First-principles data

## A-type yttrium oxide
r²SCAN+rVV10 results
remark: doubtful: it includes the strain energy of another functional's geometry
formation energy per atom: -3.9 eV/atom
lab value: Y2O3 (Ia-3): formation enthalpy -1905.3 kJ/mol, or -3.9494 eV/atom (298 K)

## MoCoSi (F-43m)
PET-OMat-S (machine-learned potential) results
formation energy per atom: -0.2 eV/atom

## Na6TaNbO16 (sodium tantalum niobium oxide) (C2)
SevenNet-l3i5 (machine-learned potential) results
formation energy per atom: -1.3 eV/atom

## KSnAs (potassium tin arsenide) (P63/mmc)
DFT-r2SCAN results
remark: doubtful: it includes the strain energy of another functional's geometry
formation energy per atom: -0.2 eV/atom

## InGaAlSb3 (indium gallium aluminum antimonide) (Imm2)
DFT (LDA) results
remark: doubtful: it includes the strain energy of another functional's geometry
formation energy per atom: -0.1 eV/atom

## LiAlPCl (R3m)
DFT-PBEsol results
formation energy per atom: -0.3 eV/atom

## MoSnS2Se2 (P3m1)
rev-vdW-DF2 results
formation energy per atom: -0.4 eV/atom

## CaBeS4 (calcium beryllium sulfide) (P21/c)
DFT-PBE results
formation energy per atom: -0.8 eV/atom